We ran B3LYP-D4/C-PCM on the first transition state in the aqueous cleavage of the Si-O bond of SiF3-OSn(OH)3 (a cluster model of a silicate of Sn) by OH⁻ (3 further explicit waters, etchant at 1 mol/L, associative path; at this point: Si-O forms and H transfer) and found that its Si–O_LG distance (LG: leaving group) is 1.602 Å, its imaginary-mode frequency νi (magnitude) is 272 cm^-1, its incipient Si–O bond length is 1.925 Å and its forming bond–leaving group bond angle is 90 degrees.
When the gas-phase reaction Si(OCH3)3(CH2CH2CH3) + Si(OH)(OSiH3)3 → Si(OH)(OCH3)2(CH2CH2CH3) + Si(OCH3)(OSiH3)3 (second reactant: a molecular model of a lone silanol; surface modeled: silica) is calculated with ωB97M-V on a saddle from the learned potential OrbMol-v2 (remark: not checked against measurements; DFT didn't confirm this saddle), the ΔEel(separated reactants → TS) for step 2 of 2 on the singlet potential energy surface is 21.5 kJ mol⁻¹.
When an In atom (bonded to 5 O; to 6 O without the defect; 2.34 Å from the defect) at an O vacancy holding two H (charge 0; as two H on metals; the missing O was bonded to 3 In; nearest metals In at 1.8 Å, In at 2.2 Å, In at 2.3 Å, In at 3.1 Å and In at 3.3 Å) in indium zinc oxide (amorphous, 5 In per 1 Zn) is calculated with r²SCAN (remark: not checked against measurements; a learned potential made the glass; includes a lasting rearrangement of the glass; with the core hole its sign may differ), the initial-state indium 1s core-electron binding energy minus its mean value in the film without defects is 0.48 eV and the In 1s binding energy shift in the initial-state approximation, relative to the same atom without the defect is 0.04 eV.
When an O atom (bonded to 2 In and 1 Ga; 2.41 Å from the defect) at an O vacancy (charge +2; the missing O was bonded to 2 In and 2 Ga; nearest metals In at 2.0 Å, Ga at 2.3 Å, Ga at 2.4 Å, In at 2.5 Å and In at 3.5 Å) in indium gallium oxide (amorphous, 1 In per 2 Ga) is calculated with r²SCAN (remark: such values missed their lab check; a learned potential made the glass; the sign means little, as η is near 1), the ¹⁷O quadrupolar coupling constant C_Q is 5.26 MHz and the EFG tensor asymmetry is 0.97.
We ran HSE on a B atom occupying a Si lattice site complexed with Na in an interstitial position in alpha-quartz SiO2 (charge-state-specific ground-state geometry) (remark: not checked against measurements) and found that its relaxation volume ΔV_rel of the 0 charge state is -4.9 Å3, its biaxial strain coefficient of the formation energy, (001) plane, tensile strain positive, charge state q = 0 is -11 meV/%, its lowest slope of formation energy vs. tensile strain among defect orientations, uniaxial stress along [100], charge 0 is -26 meV/% and its strain derivative of the defect formation energy for uniaxial stress along [100] (tensile strain positive), charge state 0, maximum over defect orientations is 30 meV/%.
We ran LDA on rescaled PBEsol geometries on the densely packed step exposing a triangular microfacet (step B) on the (111) facet of cobalt silicide CoSi2 (Fm-3m fluorite type, unreconstructed surface, step height of one layer) (remark: not checked against measurements; not resolved from the numerical error) and found that its prefactor A of the repulsive energy per unit length A/w² between steps a distance w apart is 375 meV Å.
We ran r²SCAN on Nb impurity at the coincidence interface of (110)-oriented Mo and (0001)-oriented Ti (Mo-site substitution (most open site), one solute atom every 1.05 nm², 15:14 lattice match of surface cells, rotated 0.4°, Ti under 1.4% and -0.6% strain) (remark: not checked against measurements; an idealized interface, with no sites tried inside the Ti; the partner has distorted; may depend strongly on the coverage) and found that its E_seg vs. substitutional solute in bulk Mo (E_seg < 0: segregation favored) is 0.19 eV.
We ran HISS on an O vacancy near the interface of SiO2 on Si0.75Ge0.25(001) strained to Si (0.4 Å into the amorphous SiO2 from interface 1) (remark: one site in one model; a metastable level in HSE06; the same calculation in HSE06 missed its lab check) and found that its trap energy ET − EV for the +2/+1 transition, with respect to the Si0.75Ge0.25 valence band is 0.07 eV.
We ran rev-vdW-DF2 on the reaction cod* → cyclo[CH2CH2CHCHCH2CHCHCH]* + H* on Pt(111) (cod: 1,5-cyclooctadiene) (remark: not checked against measurements) and found that its reaction energy relative to isolated adsorbed species, without coadsorbate interactions is -0.33 eV.
When the ligand transfer F* + TiCl4 → Cl* + TiFCl3, which hands Cl to a top Al atom (originally bonded to 2 O and 2 F; already with 2 Cl in place of as many F) on fluorinated α-Al2O3(0001), with 10.2 F per nm² (1.37 nm² cell) is calculated with ωB97M-V//r²SCAN+rVV10 (remark: not checked against measurements; the starting surface has a lower form), the adsorption energy of the unreacted molecule (negative = exothermic) is -0.83 eV.
We ran r²SCAN on an In atom (bonded to 4 O and 1 H; to 5 O without the defect; 2.34 Å from the defect) at an O vacancy holding two H (charge +2; as one H on metal and a hydroxyl; the missing O was bonded to 2 In and 2 Zn; nearest metals Zn at 1.8 Å, In at 2.4 Å, In at 2.4 Å, Zn at 2.8 Å and Zn at 3.6 Å) in amorphous In-Zn oxide (In:Zn = 1:5) (remark: such values missed their lab check, which had only other elements; a learned potential made the glass) and found that its ¹¹⁵In nuclear quadrupole coupling constant (C_Q) is -239 MHz and its EFG tensor asymmetry is 0.45.
When the band of the bend of OH bonded to three La (the 3rd highest in wavenumber of 4 such; 3 modes per cell) at the reacting site after the step O-H* + O-HfCl3* → (O)2HfCl2* + HCl (earlier: HfCl4 binds at O-H and loses Cl as HCl) on hexagonal La2O3(0001) hydroxylated to 10.0 OH groups per nm² (A_cell = 1.2 nm²) is calculated with GGA-PBEsol (remark: such values missed their lab check in r2SCAN+rVV10; one of several forms of this termination; the product may have lower forms; less sure, as it couples to atoms that were held), the mean harmonic wavenumber weighted by IR intensity is 517 cm^-1.